First-principles data

Crystal; Space group; Method; Rigidity modulus [GPa]; Young modulus [GPa]
tetragonal lanthanum vanadate; I4_1/amd, No. 141; r²SCAN; 35; 95
Sr2TiSnN4; I-4; r²SCAN; 31; 85